DFT results

| compound | space group | system | theory | result |
|---|---|---|---|---|
| orthorhombic Fe1 Mn1 Ni9 Pt1 | Amm2 | - | PBE | density of states within about 0.4 eV of the Fermi energy 1.105 states/eV per atom; spin polarization ratio near the Fermi energy -39.92 %; maximum local spin moment 3.169 μB |
| trigonal Au3 Cs1 O2 | P-3m1 | -2.25% biaxial strain in the (10-10) plane, other dimensions held | HSE06@PBE | calculated lowest direct bandgap 2.801 eV |